| crystal | space group | functional | average interband contribution to Im(ε) in the 800–2500 nm range |
|---|---|---|---|
| tetragonal Hf5MnZn4 | P4/mmm | r2SCAN meta-GGA | 27 |
| orthorhombic TaNi2Ir | Cmcm | r2SCAN meta-GGA | 41 |
| monoclinic TaV5C4 | C2/m | r2SCAN meta-GGA | 42 |
| tetragonal YMg3Pd12 | P4/mmm | r2SCAN meta-GGA | 31 |
| orthorhombic Hf3Ru4Ga | Pmmm | r2SCAN meta-GGA | 17 |
| orthorhombic ZrAsP | Pnma | r2SCAN meta-GGA | 26 |
| tetragonal BaMgIrAl2 | P4/mmm | r2SCAN meta-GGA | 7.3 |
| orthorhombic CaNiSn3 | Cmmm | r2SCAN meta-GGA | 23 |
| orthorhombic Sc3As2 | Pnma | r2SCAN meta-GGA | 23 |
| orthorhombic La3Zn4Ge4 | Immm | r2SCAN meta-GGA | 24 |
| orthorhombic Y2ZnSi3 | Imm2 | r2SCAN meta-GGA | 39 |
| orthorhombic BaGa2AlGe | Imm2 | r2SCAN meta-GGA | 32 |